Computed values

When the (100) facet of TiMo$_2$Al$_2$ in P4/mbm (film thickness 6.7 Å) is calculated with TM, the density of states within about 0.2 eV of the Fermi level is 0.854 states/eV per atom. We ran r2SCAN on a neutral Mn vacancy (7-fold site) in MnSe in R-3m (24-atom cell) (remark: not the ground state; doubtful: the average over energy may be far from the value at the Fermi level itself, and can even change the other way) and found that its density of states within about 0.4 eV of the Fermi level is 0.454 states/eV per atom. When neutral antisite Cu on the Sc sublattice (site 3 of 3) in Sc$_5$CuZn$_4$ in P4/mmm (40-atom simulation cell, with respect to the elemental phases) is calculated with PET-OMAD-S (machine-learned potential), the formation energy is 1.0 eV. We ran HSE06 on an Ag dopant on a Mg site in Li$_2$MgCdBi$_2$ in P$\bar{4}$m2 (on 1 of 4 sublattice sites) (remark: doubtful) and found that its net spin moment of the cell is 0.250 μB and its largest spin moment on one atom is 0.027 μB. When neutral antisite Sn on the Mg sublattice (site 1 of 2) in Mg$_2$SnZnO$_4$ in Pm (32-atom simulation cell, with respect to the elemental phases) is calculated with MACE-MPA-0 (machine-learned potential), the formation energy is 3.1 eV. We ran r2SCAN on a neutral Mg vacancy in Ba3CaMg in Cmcm (30-atom cell) and found that its mean outward shift of the defect site's first shell of neighbours is 0.083 Å and its largest shift of a host atom is 0.708 Å. We ran TM on the (010) facet of La$_2$FeCoCGe$_2$ in Cm (film thickness 4.0 Å) and found that its density of states within about 0.2 eV of the Fermi level is 0.637 states/eV per atom, its spin polarisation near the Fermi level is 9.84 % and its largest spin moment on one atom is 1.274 μB. When Mn$_6$GaGe in P$\bar{6}$m2 is calculated with PBEsol+DMFT, the largest lasting moment of a d shell in the paramagnet is 1.521 μB and the largest instantaneous moment of a d shell is 2.423 μB. We ran HSE06 on a neutral Sc vacancy (next to 4 Hf, 4 Mg and 4 Sc) in Mg$_3$Sc$_4$Hf in P4/mmm (32-atom simulation cell, with respect to the elemental phases) (remark: doubtful: it includes the strain energy of another functional's geometry) and found that its formation energy is 2.0 eV. We ran LDA on the (001) facet of Au$_2$Sn in I4/mmm (film thickness 12.7 Å) (remark: doubtful) and found that its work function is 4.7 eV. We ran PBEsol on a neutral Ir vacancy (next to 5 Ir and 7 Rh) in Ir$_2$Rh$_3$ in P$\bar{1}$ (Rh-rich limit, 30-atom supercell) (remark: doubtful: it relaxed to a cell whose proportions differ from the given one's by over 8%) and found that its formation energy is 2.0 eV. When ZnHg$_7$Se$_4$Te$_4$ in P3m1 is calculated with r2SCAN, the energy of mixing from Zn2SeTe and Hg2SeTe in the P3m1 structure is 8.783 meV/atom. We ran PBEsol+DMFT on W$_2$Mo$_2$S$_3$Te$_5$ in P3m1 and found that its largest lasting moment of a d shell in the paramagnet is 0.072 μB and its largest instantaneous moment of a d shell is 1.774 μB. We ran PET-OMAD-S (machine-learned potential) on Sr2Cu in I4/mmm and found that its lowest optical phonon at the zone centre (negative if imaginary) is 59.23 cm⁻¹. We ran PET-OMAD-S (machine-learned potential) on CASN (CaAlSiN$_3$) in P2$_1$ and found that its bulk modulus is 171 GPa. When the (010) facet of InGa$_3$N$_2$Sb$_2$ in Cm (film thickness 5.7 Å) is calculated with MACE-MPA-0 (machine-learned potential), the surface energy is 0.4 J/m2.